## YAu2Al3 [C2/m], (11-3) surface
the study of adsorption in HSE06 (starting from r²SCAN's structures) results
HSE06 adsorption energy of OH: -1.49 eV
HSE06-calculated chlorine adsorption energy ΔE_Cl: -1.78 eV
ΔE<sub>ads</sub>(Cl) − ΔE<sub>ads</sub>(OH) (HSE06): -0.287 eV

## G-La<sub>2</sub>Si<sub>2</sub>O<sub>7</sub> [P2<sub>1</sub>/c, no. 14], (10-2) face
the study of adsorption in HSE06 (starting from r²SCAN's structures) results
HSE06 adsorption energy of OH: 2.28 eV

## Nb2 O8 Ti1 Zn1 [P2, no. 3], (101) face
the study of adsorption in HSE06 (starting from r²SCAN's structures) results
HSE06 adsorption energy of OH: 0.65 eV

## Ag4 Cu3 [I4/mmm, no. 139], (001) face
the study of adsorption in HSE06 (starting from r²SCAN's structures) results
HSE06 adsorption energy of OH: 0.59 eV
HSE06-calculated oxygen adsorption energy ΔE_O: 2.24 eV
ΔE<sub>ads</sub>(O) − ΔE<sub>ads</sub>(OH) (HSE06): 1.65 eV

## Au4 Mg2 Pr1 [I4/mmm, no. 139], (110) face
the study of adsorption in HSE06 (starting from r²SCAN's structures) results
HSE06 adsorption energy of OH: -1.01 eV
HSE06-calculated oxygen adsorption energy ΔE_O: 0.05 eV
ΔE<sub>ads</sub>(O) − ΔE<sub>ads</sub>(OH) (HSE06): 1.06 eV

## Ge2 O6 V1 [C2/c, no. 15], (110) face
the study of adsorption in HSE06 (starting from r²SCAN's structures) results
HSE06 adsorption energy of OH: 0.21 eV

## ilmenite-type ZnSnO<sub>3</sub> [R-3, no. 148], (0001) face
the study of adsorption in HSE06 (starting from r²SCAN's structures) results
HSE06 adsorption energy of OH: 2.43 eV